Simulation summary

| crystal | system | theory | remark | result |
|---|---|---|---|---|
| vacuum-separated ZrO₂ (100) slab containing 6 cation planes and constructed from the non-centrosymmetric orthorhombic structure (space group Pca2_1) | c as the polar axis, lateral cell dimensions optimized, areas of the unrelaxed slab, no adsorbates | HSE06 on r2SCAN+rVV10 geometries | not checked against measurements; the film left that phase as it relaxed, and what it became depends on the search | excess energy per surface area (mean of both faces, relative to the crystal) 0.970 J/m²; energy relative to the bulk monoclinic (P21/c) phase 322.3 meV per cation; magnitude of the difference between its faces' vacuum levels 0.00 eV |
| vacuum-separated Hf₀.₅Zr₀.₅O₂ (011) slab containing 8 cation planes and constructed from the non-centrosymmetric orthorhombic structure (space group Pca2_1) | polar axis c, Hf and Zr in alternate planes, at -1.5% biaxial strain, bare, faces named by its polarization as cut | PBEsol on r2SCAN+rVV10 geometries | not checked against measurements; the film left that phase as it relaxed, and what it became depends on the search | excess energy per surface area (mean of both faces, relative to the equally strained crystal) 1.230 J/m²; energy relative to the bulk monoclinic (P21/c) phase without strain 418.9 meV per cation; vacuum level at the polarization's positive face minus that at its negative face 0.00 eV |
| a free-standing (011) film of 4 cation layers cut from polar orthorhombic (Pca21) HfO2 | polar axis c, 1×2 cell, with 1 × (O²⁻ added on the positive face and O²⁻ taken off on the negative face) per 74 Å² cell, faces named by its polarization as cut | PBEsol on r2SCAN+rVV10 geometries | not checked against measurements; the film left that phase as it relaxed, and what it became depends on the search | excess energy per surface area (mean of both faces, relative to the crystal) 1.453 J/m²; energy relative to the bulk monoclinic (P21/c) phase 902.0 meV per cation; energy change from the bare film (per pair of charges put on the faces, negative if favorable) -2.725 eV; vacuum level at the polarization's positive face minus that at its negative face 0.73 eV |